Computed values

[DFT-HSE06] ZnSiAsP [I212121]: E_form = -0.32 eV/atom
[strained cells' stresses (r2SCAN+rVV10)] SrLi₂SiTe₄ [I4̄2m, no. 121]: input longitudinal modulus for the AMSET calculation = 51 GPa
[DFT-r2SCAN] Sn₄NiLu [Cmmm, no. 65]: modulus of rigidity = 36 GPa, elastic modulus (E) = 94 GPa
[r2SCANh] Cd₂HgMgS₄ [I4̄2m, no. 121]: V/N = 24.7 Å3/atom
[derived from AMSET without the carriers' screening of phonons (r2SCAN's bands fitted to HSE06's, with spin-orbit coupling), and from the phonons' Boltzmann equation (r2SCAN+rVV10)] GaNaTe₂ [I4/mcm, no. 140]: n-type zT_max at 600 K with κ_lat extrapolated from 300 K = 0.363
[DFT-r2SCAN] Ti₅O₂ [C2/c, no. 15]: ρ(300 K) for 8 nm × 8 nm wire (r2SCAN, SOC-corrected where applicable) = 111.0 μΩ cm, Drude relaxation time at 300 K (r2SCAN, with any spin-orbit correction) = 16.6 fs, r2SCAN Ziman electron-phonon resistivity at 77 K, SOC-corrected where applicable = 8.64 μΩ cm, plasma energy ħω_p calculated with r2SCAN, including any SOC shift = 1.82 eV, r2SCAN phonon-limited temperature coefficient of resistivity α at 300 K with any correction for spin-orbit coupling = 0.403 % per K, ρ_max/ρ_min over crystal directions = 1.69
[r2SCAN+D4] silicon(II) sulfide [Cmc2₁, no. 36]: modulus of rigidity = 21 GPa, elastic modulus (E) = 52 GPa
[HSE06, on the structure from r2SCAN+U] Ti₃FeRbO₈ [Cm, no. 8]: high-frequency dielectric constant (HSE06) = 4.84